{"compound": "Ir(cyclo[CH2CHCHCHCHCH])(EtCp) adsorbed on Ir(100)", "method": "RPBE//rev-vdW-DF2", "remark": "the same calculation in rev-vdW-DF2 missed its lab check; an adsorbate's ring lies on the surface, and has nearly left its metal", "E_f [reference phases: Ir(s), CH4(g), H2(g)] [eV]": 14.03}
{"compound": "N_O defect near the interface between amorphous HfO2 and the amorphous In3GaZn2O8 beneath it", "system": "6.4 Å into the amorphous In3GaZn2O8 from interface 1, at a site bonded to 1 Ga + 2 In + 1 Zn, Fermi level at the VBM of amorphous In3GaZn2O8, against N2 molecules and O2 molecules", "method": "r2SCAN", "remark": "one site in one model; includes a wider rearrangement of the stack; not converged with the cell's size; its depth differs with its charge; not checked against measurements", "defect formation energy in charge state +5 [eV]": 1.97, "defect formation energy in charge state +4 [eV]": 2.24}
{"compound": "oxygen interstitial near the heterointerface of an amorphous HfO2 film on amorphous In2O3", "system": "3.1 Å into the amorphous HfO2 from interface 1, bonded to 3 Hf at charge 0, bonded to 3 Hf at charge -2, Fermi level at the VBM of amorphous In2O3, against O2 molecules", "method": "HSE06", "remark": "one site in one model; includes a wider rearrangement of the stack; the defect moves or rebonds away from this site; not converged with the cell's size; its depth differs with its charge; not checked against measurements", "defect formation energy in charge state -2 [eV]": 2.75}
{"compound": "CH3CCHCCH3 adsorbed on the Al/Cu-terminated (101) surface of θ-CuAl2", "method": "optB88-vdW//rev-vdW-DF2", "remark": "the same calculation in rev-vdW-DF2 missed its lab check; the surface itself rearranges", "formation energy with CH4(g) and H2(g) as reference states [eV]": 4.78}
{"compound": "a Si vacancy near the interface of Si2N2O on Si(001)", "system": "2.1 Å into the Si from interface 2, at a site bonded to 4 Si, Fermi level at the VBM of Si, against Si", "method": "HISS", "remark": "one site in one model; not checked against measurements", "defect formation energy in charge state +2 [eV]": 1.75, "defect formation energy in charge state +1 [eV]": 1.64, "defect formation energy in charge state 0 [eV]": 2.14, "defect formation energy in charge state -1 [eV]": 3.50}
{"compound": "cyclic CH(O)CHCH2CH2CHCH adsorbed on the Rh(100) surface", "method": "r2SCAN+rVV10//rev-vdW-DF2", "remark": "the same calculation in rev-vdW-DF2 missed its lab check", "formation energy w.r.t. H2O(g) + CH4(g) + H2(g) [eV]": 5.15}
{"compound": "H_i near the interfaces of the HfO2/SiO2/Si(001) stack", "system": "1.3 Å into the amorphous HfO2 from interface 3, the second interface of SiO2 with HfO2, bonded to 1 O at charge +1, bonded to 2 Hf at charge -1, Fermi level at the VBM of Si, against H2 molecules", "method": "HISS", "remark": "one site in one model; not checked against measurements", "defect formation energy in charge state +1 [eV]": -0.48}
{"compound": "H_i near the interfaces of the ZrO2/SiO2/Si(001) stack", "system": "1.4 Å into the amorphous SiO2 from interface 2, the first interface of SiO2 with ZrO2, bonded to 1 O at charge +1, bonded to 3 Zr at charge -1, Fermi level at the VBM of Si, against H2 molecules", "method": "HISS", "remark": "one site in one model; not checked against measurements", "defect formation energy in charge state +1 [eV]": -0.46}
{"compound": "HCOO adsorbed on Ru(0001) precovered with 1.3 chd per nm²", "system": "1.59 nm² cell, chd: 1,3-cyclohexadiene", "method": "optB88-vdW//rev-vdW-DF2", "remark": "the same calculation in rev-vdW-DF2 missed its lab check on clean surfaces; the search may have missed a lower arrangement of the layer", "formation energy w.r.t. H2O(g) + CH4(g) + H2(g) [eV]": 0.46}
{"compound": "polar-face SiO2/4H-SiC structure with one C atom near the interface replaced by P", "system": "1.2 Å into the 4H-SiC from interface 1, the Si face, (0001), of 4H-SiC against SiO2, at a site bonded to 4 Si, Fermi level at the VBM of 4H-SiC, against black P and graphite", "method": "HISS", "remark": "one site in one model; not checked against measurements", "defect formation energy in charge state +1 [eV]": -0.92}
{"compound": "F on O's site in amorphous Ga-Zn oxide (Ga:Zn = 5:1)", "system": "mean over sites, Fermi level at the conduction band minimum, against ½F2 and ½O2", "method": "HSE06", "remark": "a learned potential made the glass; not checked against measurements", "formation energy in charge state +1 [eV]": 0.12, "formation energy in charge state -1 [eV]": 0.27}
{"compound": "H* on Co/Si-terminated CoSi(100) with 3.4 CO* per nm²", "system": "1.17 nm² cell", "method": "optB88-vdW//rev-vdW-DF2", "remark": "the same calculation in rev-vdW-DF2 missed its lab check on clean surfaces", "formation energy relative to H2(g) [eV]": -0.20, "E_ads − E_ads(clean surface), positive if weaker [eV]": 0.00}